Simulation summary

compound	space group	case	method	remark	result
dissociative electron attachment to gas-phase ZrOBr2 yielding Br⁻ and ZrOBr	-	-	B2GP-PLYP-D3(BJ)//ωB97X-D3(BJ)	not checked against measurements	thermochemical onset at 0 K 1.23 eV
an O vacancy near the interface of amorphous SiO2 on amorphous InGaZnO4 (model 2)	-	1.3 Å into the amorphous InGaZnO4 from interface 2, total charge +1, reaction: H in the O vacancy → the vacancy + H on a nearby anion	HISS	one path at one site in one model; the products have a lower arrangement; not checked against measurements	activation energy of the reverse reaction 0.54 eV; ΔE_rxn 0.61 eV
neutral F atom interacting with a neutral I atom in vacuum	-	lowest electronic state found, relative to the separate atoms	scalar-relativistic CCSD(T)	not checked against measurements	interatomic potential at 1.1 Å 43.52 eV; interatomic potential at 1.2 Å 24.17 eV; interatomic potential at 1.3 Å 12.49 eV; interatomic potential at 1.4 Å 5.503 eV; interatomic potential at 1.5 Å 1.389 eV; interatomic potential at 1.6 Å -0.958 eV
gaseous WCp(CO)(NO)	-	name: carbonyl(cyclopentadienyl)(nitrosyl)tungsten	PBE0-D3(BJ)//ωB97X-D3(BJ)	not checked against measurements	VDE of the anion 1.95 eV
SiClF2(ads) → SiF2(ads) + Cl(ads) on Si-terminated IrSi(011) (axes b < a < c)	-	-	rev-vdW-DF2	-	transition-state Si–Cl bond length for the bond being broken 2.45 Å; modulus of the imaginary harmonic frequency of the transition structure on a rigid slab 73 cm⁻¹; transition-state net Bader charge of the adsorbate 0.05 e; ZPE(TS) − ZPE(reactant state) -0.02 eV
3C-silicon carbide	F-43m	carbon vacancies, charge +2, no free-carrier scattering	PBEsol (partly with r2SCAN force constants) + T-matrix and Boltzmann transport	the same calculation in r2SCAN missed its lab check on dopants that give free carriers; the defect's scattering is probably a little low; may not be converged in the phonon mesh; from a small supercell, whose images affect the defect strongly; a lower structure may have been missed; this charge state may not be the stable one	defect concentration at which κ_latt(300 K) is 10% below its defect-free value 3.3e+18 per cm³; defect concentration at which κ_latt(300 K) is 50% below its defect-free value 6.4e+19 per cm³
step in which adsorbed MoCl5 and adsorbed H react to give adsorbed MoCl4 and adsorbed HCl on Mo(321)	-	-	r2SCAN+rVV10//rev-vdW-DF2	this method puts whole depositions too far uphill	energy change of the surface reaction, each species adsorbed on its own 1.73 eV
the reaction H2* + Cl* → HCl* + H* on Ni/Si-terminated NiSi(111)	-	-	rev-vdW-DF2	this method missed its lab check	reaction barrier referenced to the separately adsorbed reactants 1.21 eV